crystal	system	theory	remark	result
α-cristobalite SiO2(101) with a single-silanol density of 4.9 × 10^14 cm⁻²	etch step (*O)3Si(OH) + HF(g) + NH3(g) → (*O)2SiF(OH) + *OH + NH3(g) (HF breaking the Si-O back bond, with NH3 as the proton's relay), 1.63 nm² surface cell	r²SCAN+rVV10	not checked against measurements	E_rxn, isolated reactants to isolated products -0.08 eV; overall reaction energy at the most favorable site found, separated reactants to separated products -0.53 eV
N(CH3)2* → CH3NCH2* + H* on the Al-terminated Ni2Al3(10-11) surface	-	r²SCAN+rVV10//rev-vdW-DF2	not checked against measurements	reaction energy relative to isolated adsorbed species, without coadsorbate interactions -0.17 eV